Simulation summary

| Crystal | Space group | Case | Functional | Result |
|---|---|---|---|---|
| WMoN2 | P-6m2 | +1.2% shear strain between [1-100] and [0001] | DFT (PBEsol) | mean nearest-neighbor separation 2.150 Å; shortest N nearest-neighbour distance 2.145 Å; longest N–neighbour distance in the first coordination sphere 2.193 Å |
| Sr2RuNbO6 | P4/mmm | uniaxial [001] strain of +2%, laterally clamped | DFT (PBEsol) | mean nearest-neighbor separation 2.142 Å; shortest Ru nearest-neighbour distance 2.004 Å; longest Ru–neighbour distance in the first coordination sphere 2.025 Å |
| ordered Pt2Ge0.5Si0.5 | P-6m2 | at the lattice parameters of Co4GeSi | DFT (PBE) | mean nearest-neighbor separation 2.337 Å; mean radius of the first coordination shell around the platinum site 2.536 Å |
| HfZrS2Se2 | - | 2D sheet, ε_biax = -1.5% in plane | DFT (PBE) | mean nearest-neighbor separation 2.593 Å; thickness between the outermost atoms 3.287 Å; shortest Zr nearest-neighbour distance 2.567 Å; longest Zr–neighbour distance in the first coordination sphere 2.694 Å |
| VHfTaC3 | P-3m1 | uniaxial [0001] strain of +1.6%, laterally clamped | DFT (PBE) | mean nearest-neighbor separation 2.208 Å; shortest Hf nearest-neighbour distance 2.273 Å; longest Hf–neighbour distance in the first coordination sphere 2.325 Å |
| Th3Al2 | P4/mbm | +3% biaxial strain in (001), no Poisson relaxation | r2SCAN meta-GGA | mean nearest-neighbor separation 3.110 Å; shortest Th nearest-neighbour distance 3.183 Å; longest Th–neighbour distance in the first coordination sphere 3.742 Å |
| In6Se7 | P21/m | uniaxial [100] strain of +2%, laterally clamped | r2SCAN meta-GGA | mean nearest-neighbor separation 2.732 Å; shortest Se nearest-neighbour distance 2.656 Å; longest Se–neighbour distance in the first coordination sphere 3.174 Å |
| Mg3Zn4O7 | Imm2 | shear strain of +1.5% between the [010] and [100] directions | DFT (PBEsol) | mean nearest-neighbor separation 1.968 Å; shortest Mg nearest-neighbour distance 1.962 Å; longest Mg–neighbour distance in the first coordination sphere 1.975 Å |